Task: estimate the HSE06 result for Cu₂MgTiS₂Se₂ (Fmm2) (remark: without LO-TO splitting).
Answer: top optical phonon 408 cm⁻¹

Q: What does r2SCAN+D3(BJ) give for TiSe₂ (R3m) (remark: without LO-TO splitting)?
A: The top optical phonon is 309 cm⁻¹.

Task: estimate the PBEsol result for RbCuSe (P6̄m2) (remark: without LO-TO splitting).
Answer: top optical phonon 191 cm⁻¹

Q: What does HSE06 give for AuIn (I4₁/amd) (remark: without LO-TO splitting)?
A: The top optical phonon is 139 cm⁻¹.

Task: estimate the HSE06 result for ordered Cd₀.₃₇₅Hg₀.₂₅Zn₀.₃₇₅S (P3m1) (P = 1.5 GPa) (remark: without LO-TO splitting).
Answer: top optical phonon 342 cm⁻¹

Q: What does r2SCAN+D4 give for ordered Ba₀.₅Sr₀.₅O₂ (Cmmm) ((100)-plane biaxial strain: -1%) (remark: without LO-TO splitting)?
A: The top optical phonon is 942 cm⁻¹.

Q: What does r2SCAN give for D03-ordered Fe₃Al ((001)-plane biaxial strain: +1%) (remark: without LO-TO splitting)?
A: The top optical phonon is 372 cm⁻¹.

Task: estimate the SevenNet-0+D3(BJ) (machine-learned potential) result for BeS (P3̄m1) (remark: without LO-TO splitting).
Answer: top optical phonon 550 cm⁻¹

Q: What does r2SCAN give for weberite-type La₃TaO₇ (-2% uniaxial strain parallel to [010]) (remark: without LO-TO splitting)?
A: The top optical phonon is 838 cm⁻¹.

Q: What does r2SCAN give for FeCuN (P4/nmm) (P = 12 GPa) (remark: without LO-TO splitting)?
A: The top optical phonon is 565 cm⁻¹.

Q: What does PET-OMat-S (machine-learned potential) give for ordered CdS₀.₂Te₀.₈ (R3m) (remark: without LO-TO splitting)?
A: The top optical phonon is 251 cm⁻¹.

Task: estimate the r2SCAN result for Y₂S₃ (C2/m) (constrained to the Sc₂S₃ lattice) (remark: without LO-TO splitting).
Answer: top optical phonon 396 cm⁻¹

Task: estimate the r2SCAN result for Hg4SSeTe2 (I-42m) (remark: without LO-TO splitting).
Answer: top optical phonon 228 cm⁻¹

Q: What does PET-OMAD-S (machine-learned potential) give for MgCu2SnTe4 (I-42m) (remark: without LO-TO splitting)?
A: The top optical phonon is 261 cm⁻¹.

Q: What does HISS+SOC give for LiCu2VSe4 (P-42m) (remark: without LO-TO splitting)?
A: The top optical phonon is 420 cm⁻¹.

Task: estimate the r2SCAN result for ordered Ta₁.₅Nb₀.₅W (P4/mmm) (remark: without LO-TO splitting).
Answer: top optical phonon 207 cm⁻¹

Q: What does SevenNet-0 (machine-learned potential) give for Eu₃Bi₂ (P3̄m1) (remark: without LO-TO splitting)?
A: The top optical phonon is 81 cm⁻¹.

Q: What does r2SCAN give for MgPb₄SeTe₄ (Imm2) (constrained to the MgHg₄SeTe₄ lattice) (remark: without LO-TO splitting)?
A: The top optical phonon is 442 cm⁻¹.

Task: estimate the SevenNet-l3i5 (machine-learned potential) result for TiCo₂Pt (P4/mmm) ((001)-plane biaxial strain: -1.5%) (remark: without LO-TO splitting).
Answer: top optical phonon 238 cm⁻¹

Task: estimate the rVV10 result for PbZnBr₂I₂ (C2/m) (remark: without LO-TO splitting).
Answer: top optical phonon 137 cm⁻¹

Q: What does PET-OMAD-S (machine-learned potential) give for Sc₂Te₃ (R3̄c) (remark: without LO-TO splitting)?
A: The top optical phonon is 264 cm⁻¹.

Q: What does PBEsol give for Cu₃Ni₂ (C2/m) (constrained to the Mo₃Ni₂ lattice) (remark: without LO-TO splitting)?
A: The top optical phonon is 195 cm⁻¹.

Q: What does SevenNet-0 (machine-learned potential) give for Nb₂CuCS₂ (P3m1) (P = 7.5 GPa) (remark: without LO-TO splitting)?
A: The top optical phonon is 454 cm⁻¹.

Task: estimate the r2SCAN result for Cu₂SiSTeSe (P2₁) (remark: without LO-TO splitting).
Answer: top optical phonon 427 cm⁻¹